DFT results

When tetragonal BeO (P4₂/mnm) (under uniaxial strain of -1% in the [100] direction) is calculated with MACE-MPA-0 (machine-learned potential), the strain-induced change in total energy is 0.640 meV atom⁻¹ and the axial stress under uniaxial loading (tensile positive) is -2.854 GPa.

When trigonal MgTiF₆ (P3̄1c) (under uniaxial strain of +3% in the [0001] direction) is calculated with DFT (PBEsol), the strain-induced change in total energy is 3.240 meV atom⁻¹ and the axial stress under uniaxial loading (tensile positive) is 2.833 GPa.